{"formula": "wurtzite-type AlN doped with magnesium on 4.17% of the cation sites and oxygen on 4.17% of the anion sites", "case": "stress-free, one quasi-random Al46Mg2N46O2 cell, single domain", "xc": "r2SCAN+rVV10", "remark": "not checked against measurements", "C11 [GPa]": 394, "C12 [GPa]": 139, "C13 [GPa]": 108, "C33 [GPa]": 364, "C44 [GPa]": 118}